DFT results

amorphous Ga-Zn oxide (Ga:Zn = 2:1), Ga atom (with a share of the trapped electrons; neighbours O at 1.85, 1.88 and 1.90 Å; nearest metal Zn at 2.49 Å; 4.39 Å from the defect) at interstitial H (charge -1; as a hydroxyl; nearest metals Ga at 2.3 Å, Zn at 2.4 Å, Ga at 2.5 Å, Ga at 2.5 Å and Zn at 2.7 Å); LAK on r2SCAN geometries (remark: such values missed their lab check; a learned potential made the glass; metals trap two of the electrons; includes a lasting rearrangement of the glass); C_Q(⁷¹Ga) -12.9 MHz; EFG tensor asymmetry 0.74
I-modified Cu(111) (4.6 I nm⁻² added to the bare surface), recoil ejection of I from the surface, individual trajectory of iodine recoiling perpendicularly outward from the very top of the slab, initial kinetic energy 3.092 eV, 3 I–Cu bonds to the surface, 0 K, 0.66 nm² cell; r2SCAN molecular dynamics; pull-back force on I at 24.76 fs 1.47 eV/Å; pull-back force on I at 53.92 fs 1.37 eV/Å; pull-back force on I at 88.66 fs 1.10 eV/Å; pull-back force on I at 124.53 fs 0.78 eV/Å; pull-back force on I at 178.34 fs 0.45 eV/Å; pull-back force on I at 250.08 fs 0.25 eV/Å
clean Au(111), ordered monolayer of the alkyne C6H10 (R-C≡CH → RCC* + ½ H2, R = butyl), molecular coverage 3.92 nm⁻², 2 per periodic cell; BEEF-vdW on rev-vdW-DF2 geometries (remark: this kind of calculation missed its lab check; such changes were mostly too negative; without the herringbone reconstruction); ΔΦ -1.90 eV
4H-SiC, complex formed by C on the Si site and Si-site vanadium, 4H polytype, charge -1, spin 1, on the quasi-cubic site of Si and the quasi-cubic site of Si, about C1 symmetry, nucleus: Si with 4 C at 1.85 to 1.91 Å, 3.06 Å from the atom with the most spin; r2SCAN on HSE06 geometries; atomic spin population (Voronoi partitioning) 0.010 electrons
amorphous indium gallium zinc oxide with an atomic ratio of In:Ga:Zn = 1:4:1, Ga atom (bonded to 5 O; to 4 O without the defect; 3.46 Å from the defect) at an O vacancy (charge +2; the missing O was bonded to 1 In and 2 Ga; nearest metals In at 1.8 Å, Ga at 2.2 Å, Ga at 2.5 Å, In at 3.2 Å and Ga at 3.5 Å); r²SCAN (remark: such values missed their lab check; a learned potential made the glass; includes a lasting rearrangement of the glass); C_Q(⁷¹Ga) 21.9 MHz; EFG tensor asymmetry 0.54
the reaction NH3* + I* → NH2* + HI* on Si/Ti-terminated Ti5Si3(0001); harmonic transition-state theory on optB88-vdW//rev-vdW-DF2 (remark: the same calculation in rev-vdW-DF2 missed its lab check on barriers; the program warned about an electronic state; the saddle has no imaginary mode on a rigid slab; the barrier may be too low, as DFT didn't follow the whole path; a much lower path may exist); log10 of the forward rate coefficient in s⁻¹ per surface site at 200 °C, for unit coverages of the reactants -11.3; log10 of the forward rate coefficient in s⁻¹ per surface site at 300 °C, for unit coverages of the reactants -7.1; log10 of the forward rate coefficient in s⁻¹ per surface site at 400 °C, for unit coverages of the reactants -4.2; log10 of the reverse rate constant in s⁻¹ at 300 °C, per site at unit coverages 6.9
ZrSSe(S-Zr-Se)/HfSe2 on sliding AbC AbC → AbC BcA, ZrSSe on top and its atoms listed from the bottom, sites labeled bottom to top, uppercase for anions and lowercase for cations, strained to the same lattice parameter; r2SCAN+rVV10 (remark: not checked against measurements); interlayer binding energy in AbC AbC stacking 17.24 meV/Å^2; interlayer sliding barrier out of the AbC AbC stacking 27.10 meV per unit cell; energy barrier per unit area for interlayer sliding away from AbC AbC stacking 2.236 meV/Å^2; barrier to interlayer sliding from the AbC BcA stacking order 4.23 meV per unit cell; maximum interlayer shear stress for sliding out of AbC AbC stacking 423 MPa
wurtzite GaN (P63mc), Li–O defect pair (Li(Ga)–O(N)), M_tot = 2 μ_B at q = +1, M_tot = 1 μ_B at q = 0; r²SCAN (remark: one charge would lose its carrier to a band; such energies were too low in their lab check); vertical emission energy for radiative capture of an electron by the defect in charge state +1 2.20 eV; Franck-Condon photoionization energy for hole release from charge +1 0.17 eV
single adsorbed cobalt atom on (111)-oriented aluminum strained 1.5% in biaxial tension; transition-state theory on PBEsol (remark: not checked against measurements; the adatom is metastable, as it's lower once it enters or rearranges the surface; functionals disagree on its spin; the prefactor is assumed, and may be tenfold off); Γ_hop per path in the easiest direction at 25 °C 41000 s⁻¹; Γ_hop per path in the easiest direction at 100 °C 2.3e+06 s⁻¹; Γ_hop per path in the easiest direction at 250 °C 2.4e+08 s⁻¹; Γ_hop per path in the easiest direction at 400 °C 3.3e+09 s⁻¹
amorphous In-Ga-Zn oxide (In:Ga:Zn = 2:1:3), O atom (bonded to 4 Zn at 1.88 to 1.99 Å), defect-free, quenched sample 6; LAK on r2SCAN geometries (remark: such values missed their lab check; a learned potential made the glass); ¹⁷O quadrupole coupling C_Q (eQV_zz/h) 1.53 MHz
monoclinic ZrO2, O-site Se (Se(O)), O site in a shell of 4 Zr, mean radius 2.21 Å, charge states +4 and +3 with net moments of 0 μB and 1 μB respectively, the +3 state being metastable; r²SCAN (remark: it has rearranged away from the named sites; one charge is never the lowest (negative U); the carrier changes its orbital on the way; such barriers missed their lab check, and real ones can be far lower); Marcus barrier height for electron trapping at the defect with charge +4 0.02 eV
YF3(010), reaction Y(OCH3)* + F* + Si(CH3)3(OCH3)(g) → Y(OCH3)2* + SiF(CH3)3(g) at a top Y atom (originally bonded to 8 F), 1.66 nm² cell; HSE06-D3(BJ)//r2SCAN+rVV10 (remark: not checked against measurements); reaction energy for uptake of the ligand -0.04 eV
the gas-phase ligand exchange MoF5 + SiH(CH3)3 → MoHF4 + SiF(CH3)3; PBE0-D3(BJ)//ωB97X-D3(BJ) (remark: not checked against measurements); enthalpy change of the reaction at 298 K -60.5 kJ mol⁻¹
alpha-Al2O3 (R-3c), Ga–Y defect pair (Ga(Al)–Y(Al)), charge -1, spin 1/2, about C1 symmetry, nucleus: Ga with 4 O at 1.88 to 2.23 Å, part of the defect and with the most spin; r2SCAN on HSE06 geometries (remark: this charge is never the stable one); atomic spin population (Voronoi partitioning) 0.411 electrons
amorphous In-Zn oxide (In:Zn = 1:2), In atom (bonded to 4 O; to 5 O without the defect; 2.33 Å from the defect) at an O vacancy (charge +2; the missing O was bonded to 2 In and 2 Zn; nearest metals In at 2.2 Å, Zn at 2.2 Å, In at 2.3 Å, Zn at 2.8 Å and Zn at 3.4 Å); LAK on r2SCAN geometries (remark: such values missed their lab check, which had only other elements; a learned potential made the glass); C_Q(¹¹⁵In) -255 MHz
Sc-doped GaP (F-43m, 7.7×10²⁰ cm⁻³, 3.12% of Ga sites substituted), periodically doped with neutral impurities, r2SCAN cell parameters from before doping, excluding SOC; TASK on r2SCAN geometries (remark: not checked against measurements); number of mobile carriers per dopant in the bands of the host 0.00
AlN(0001), with three F for every four top Al atoms, recoil ejection of AlF2 from the surface, kick along the outward normal to the group AlF2 as a whole with ligands that it shared with its neighbours, which has 3 Al-N and 2 F-Al bonds to the surface and whose Al lies 1.69 Å below the highest atom, 1.00 nm² cell at 0 K; r²SCAN; average Al-N bond length to the surface before the kick 1.92 Å; average F-Al bond length to the surface before the kick 1.85 Å; mean Al-F bond length within the group before the kick 2.12 Å; net Bader charge on the group before the kick 0.64 e; initial Bader charge of the Al recoil atom 2.44 e; pre-recoil average Bader net charge of the aluminum atoms bonded to it 2.43 e
diffusion of the pair of substitutional Zn and a vacancy on Si sites in bulk C54 TiSi2; r²SCAN (remark: not checked against measurements); migration activation energy 0.86 eV
scission of the Hf–O linkage in Hf(OH)3–OAl(OH)2(H2O) (cluster representing doped or mixed HfO2) by HF in the presence of H3O⁺ in water, 3 additional explicit water molecules, 1 M preassociated etchant, incoming ligand binds to the metal first; ωB97M-V/SMD//B3LYP-D4 (remark: this method missed its lab check; the change with temperature is unreliable; the metal has fewer neighbors than in many solids, so may react far more easily than its film; the metal may hold too few waters; ωB97M-V's barriers on metals are below measured ones; forms with a further bridge, which can be much lower, were left out); ΔG‡(80 °C, largest rise from reactants or any earlier minimum) 48.0 kJ mol⁻¹; log₁₀(k_TST/s⁻¹) per bond (80 °C, [preassociated etchant] = 1 M) 5.8
TaN (Fm-3m); PBEsol + non-self-consistent spin-orbit coupling on rescaled r2SCAN geometries (remark: not checked against measurements); bulk Sharvin conductance per unit area in the [100] direction at 300 K 1.41 ×10¹⁵ S/m²
ZnEt2 adsorbed on fluorinated rutile SnO2(110), with 4.7 terminal F and 4.7 bridging F per nm², molecularly adsorbed at 0.78 per nm²; RPBE-D3//r2SCAN+rVV10 (remark: not checked against measurements; the gap nearly closes, so it's sensitive to the cell and method; depends on the slab's thickness; at best metastable, as a reacted form is lower in r2SCAN+rVV10); E_ads (negative for stable adsorption) -1.66 eV
aqueous oxidation of the SiH2-Si back bond at an edge site of an H-capped Si10 cluster modelling silicon (100), by H2O2 with HCl, microsolvated by 3 additional waters, 1 M etchant with its components preassociated, oxidation in a single step; ωB97M-V/SMD//B3LYP-D4 (remark: this method missed its lab check); G(reactant complex) − G(separated reactants) at 25 °C 27.5 kJ mol⁻¹; ΔG‡ relative to separated reactants for 2 Si-O bonds forming, Si-Si bond breaking, O-O bond breaking and 2 H transfers, 25 °C 130.4 kJ mol⁻¹; ΔG(separated reactants → product complex) at 25 °C -448.3 kJ mol⁻¹
interstitial Si near the interface of HfO2/SiO2 on Si(001), 2.2 Å into the amorphous SiO2 from interface 2, the first interface of SiO2 with HfO2, bonded to 4 O at charge +2, bonded to 2 O at charge 0; HSE06 (remark: one site in one model; its depth differs with its charge); net spin magnetic moment in charge state +1 1 Bohr magnetons; Si–O bond length, the shortest bond of the Si atom, in charge state +1 1.719 Å; IAO charge of the Si atom, charge state +1 1.02 e; largest atomic Hirshfeld spin population, on Hf, charge state +1 0.68 Bohr magnetons
hydroxylated β-Ga2O3(010), with 5.8 terminal OH and 5.8 bridging OH per nm², surface O atom (bonded to 2 Ga, and to Ti of the adsorbate; 1.8 Å below the adsorbate-free surface's top heavy atom) beside the adsorbed product of the step O-H* + Ti(OiPr)4 → O-Ti(OiPr)3* + iPrOH, coverage 0.73 per nm²; r2SCAN+rVV10 (remark: the product may have lower forms); minimum O–Ga bond length 1.83 Å; maximum O–Ga bond length 1.93 Å; surface–adsorbate O–Ti bond length 1.93 Å